Simulation summary

added hydrogen atom in amorphous Ti42Si8N50, averaged over cells by r²SCAN (remark: not checked against measurements; the glass itself settled at a site, which makes this unsure; a learned potential made the glass) -> zero-point correction to the solution energy at the most stable site (from H2 gas) 0.06 eV, zero-point correction to the activation energy of diffusion -0.05 eV
added hydrogen atom in amorphous Ti37Al27C36, averaged over cells by r²SCAN (remark: not checked against measurements; a learned potential made the glass) -> zero-point correction to the solution energy at the most stable site (from H2 gas) 0.06 eV, zero-point correction to the activation energy of permeation (from H2 gas) 0.02 eV, zero-point correction to the activation energy of diffusion -0.04 eV
added hydrogen atom in amorphous W2N, averaged over cells by r²SCAN (remark: not checked against measurements; the glass itself settled at a site, which makes this unsure; a learned potential made the glass) -> zero-point correction to the solution energy at the most stable site (from H2 gas) 0.11 eV, zero-point correction to the activation energy of diffusion -0.06 eV
added hydrogen atom in amorphous TiSi, averaged over cells by r²SCAN (remark: not checked against measurements; a learned potential made the glass) -> zero-point correction to the solution energy at the most stable site (from H2 gas) 0.09 eV, zero-point correction to the activation energy of permeation (from H2 gas) 0.05 eV, zero-point correction to the activation energy of diffusion -0.04 eV